Compound	System	Functional	Remark	Result
germanium	B$_{Ge}$–Bi$_{Ge}$ center, at the measured lattice, charge 0, atom: Ge with 3 Ge at 2.44 to 2.45 Å and 1 Bi at 2.70 Å, 2.7 Å from the defect	r2SCAN ΔSCF	such values missed their lab check; one k-point can split like atoms by about 0.3 eV	core-level Ge 2p binding-energy shift (relative to the perfect crystal) 0.11 eV; initial-state part of the Ge 2p shift (relative to the perfect crystal) 0.16 eV; final-state (screening) part of the Ge 2p shift (relative to the perfect crystal) -0.05 eV
pseudomorphic Si0.5Ge0.5 on Si(001)	Ge atom (bonded to 3 Si at 2.38 to 2.42 Å and 1 Ge at 2.43 Å; 3.8 Å from the defect's centre; 0.7 Å into the Si0.5Ge0.5 from the interface) at a Ge vacancy (charge -1; spin moment 1 μB; 3.5 Å into the Si0.5Ge0.5 from the interface) in a stack	PBEsol ΔSCF on HSE06 geometries	atoms' shifts narrowly missed their lab check; one small model of the interface; the mean of any spin-split line	core-level Ge 2p binding-energy shift (relative to the same atom without the defect) -0.30 eV
HfO2/SiO2 on Si0.75Ge0.25(001) strained to Si	Ge atom (bonded to 2 Si at 2.35 Å, 1 P at 2.35 Å and 1 Ge at 2.45 Å; bonded to the added P; 1.8 Å into the Si0.75Ge0.25 from the Si0.75Ge0.25/SiO2 interface at the channel's lower face) at a Si dangling bond (backed by two Ge and one Si) with P in place of the Si (charge 0; 0.5 Å into the Si0.75Ge0.25 from the Si0.75Ge0.25/SiO2 interface at the channel's lower face) in a stack	r2SCAN ΔSCF on HSE06 geometries	atoms' shifts narrowly missed their lab check; one small model of the interface; the alloy is an ordered stand-in	core-level Ge 2p binding-energy shift (relative to the mean line inside the Si0.75Ge0.25 without the defect) 0.10 eV
GeO2 on Ge(001)	Ge atom (bonded to 4 Ge at 2.45 to 2.50 Å; 3.2 Å from the defect's centre; 2.0 Å into the Ge from the interface) at interstitial H (charge +1; 4.1 Å into the Ge from the interface) in a stack	r2SCAN ΔSCF on HSE06 geometries	atoms' shifts narrowly missed their lab check; one small model of the interface	core-level Ge 2p binding-energy shift (relative to the same atom without the defect) 0.30 eV
α-quartz germania	N$_{O}$–P$_{Ge}$ center, charge 0, atom: Ge with 1 N at 1.76 Å and 3 O at 1.77 to 1.78 Å, 1.8 Å from the defect	HSE06 ΔSCF on r2SCAN geometries	such values missed their lab check	core-level Ge 2p binding-energy shift (relative to the perfect crystal) -0.65 eV